Calculated properties

Q: What does r²SCAN+rVV10 give for Y$_{2}$CaTe$_{2}$Br$_{4}$ [C2/m]?
A: The conduction-band density of states effective mass is 1.96 m_e, the m*$_{e}$ along the lightest axis is 0.61 m_e, the heaviest principal electron mass is 1.23 m_e, the vertical energy gap from the conduction band edge to the next band up is 0.49 eV, the hole density-of-states effective mass is 1.88 m_e and the hole effective mass in the lightest direction is 0.28 m_e.

Q: What does hybrid DFT (HSE06) give for SnK$_{2}$As$_{2}$ [Ibam]?
A: The calculated direct gap E$_{g}$^dir is 1.87 eV.

Task: estimate the r²SCAN+rVV10 result for PdSeO3 [P21/m].
Answer: calculated direct gap E$_{g}$^dir 1.68 eV

Task: estimate the DFT (r2SCAN) result for TlPt$_{3}$As [P4mm].
Answer: volume 18.9 Å³ per atom